First-principles data

Calculations on a (010)-oriented surface of HfCaSi2 (Amm2) (4.0 Å film) with DFT (LDA) yield a D(E_F) of 0.913 states/eV per atom.